DFT results

compound, symmetry, system, method, result, expt.
Sr2ZrRuO6, "I4/m, #87", -, DFT-PBEsol, ρ 6.019 g/cm³; mean distance to the closest neighbouring atom 2.109 angstrom; lattice constant a 5.628 angstrom; unit cell dimension c 8.075 angstrom; ⟨d⟩ from the Zr site to its 6 NNs 2.064 angstrom, -
cubic perovskite sodium tantalate, -, under 4 GPa pressure, LDA+SOC, calculated bandgap energy 2.17 eV, "NaTaO3 (orthorhombic, Pnma) at ambient pressure: band gap = 4.1 eV (direct)"